DFT results

r2SCAN+rVV10 gives AlZnAsSe (Cc, monoclinic) a shear modulus of 35 GPa and a Young's modulus of 90 GPa.
r²SCAN gives Bi3TlO4Br2 (Amm2, orthorhombic) a shear modulus of 21 GPa and a Young's modulus of 54 GPa.
r²SCAN gives Sc2Sr3O6 (I4/mmm, tetragonal) a shear modulus of 55 GPa and a Young's modulus of 141 GPa.
r²SCAN gives Ga4Cu4Hf3 (Immm, orthorhombic) a shear modulus of 75 GPa and a Young's modulus of 191 GPa.